First-principles data

ZrAuZn2, (110) film, about 9 Å thick, with Cd for the outermost Zn / PBEsol / vacuum work function: 4.07 eV
Ta5W (Cmmm), (010) surface, 13.8 Å film / HISS / vacuum work function: 5.05 eV
Mo2RuNi, film with its surfaces parallel to the (100) planes, t_film ≈ 8 Å, surface ∥ parent {110}_tet, Pt replacing the outermost Ni / BEEF-vdW / vacuum work function: 4.81 eV
Co2Al3 (R-3m), (10-11) surface, 4.7 Å film / HSE12 / vacuum work function: 4.13 eV
Zr2ZnN (Cmcm), (100) face, 8.1 Å thick / HSE06 / vacuum work function: 3.06 eV
V8Mo (I4/mmm), (100) surface, 13.4 Å film / HSE06 / vacuum work function: 3.61 eV
ScHfCoZn (P4mm), (110) face, 6.7 Å thick / HSE06 / vacuum work function: 3.90 eV
TaAs2 (I4/mmm), (101) surface, 9.5 Å film / MS1 / vacuum work function: 4.82 eV
La3RhSe2, (001) film, about 9 Å thick (on the ordered crystal's own axes), with S for the outermost Se / HSE06 / vacuum work function: 2.28 eV
nickel(II) selenide (NiSe) (P4_2/mnm), (100) face, 9.6 Å thick / PBEsol / vacuum work function: 5.29 eV
Ti8Ta (I4/mmm), (100) surface, 8.7 Å film / HSE06 / vacuum work function: 3.23 eV
BaRu2As2, (101) film, about 8 Å thick (on the ordered crystal's own axes), with Sb for the outermost As / LDA / vacuum work function: 4.60 eV
HfZrCTe (P-3m1), (11-20) face, 8.7 Å thick / rev-vdW-DF2 / vacuum work function: 4.17 eV
CoNiGe (P-62m), (10-10) face, 17.1 Å thick / r2SCAN+rVV10 / vacuum work function: 4.74 eV
Sr2PbGe2 (Cmmm), (100) face, 4.0 Å thick / v2-sregTM / vacuum work function: 3.50 eV
MnFe3Co (Cm), (010) surface, 5.9 Å film / HSE06 (remark: doubtful) / vacuum work function: 4.75 eV